DFT results

Compound & Theory & Remark & Energy of the substitutional B above the most stable state of B there [eV] & Energy of the interstitial B above the most stable state of B there [eV] \\
\hline
B diffusion along the Σ17 (530)[001] symmetric tilt grain boundary in bcc W & DFT (PBEsol) & the same calculation in r2SCAN missed its lab check & 1.77 & 0.00 \\
B diffusion along the Σ3 (110) twist grain boundary in bcc Mo & RPBE & the same calculation in r2SCAN missed its lab check & 1.03 & 0.00 \\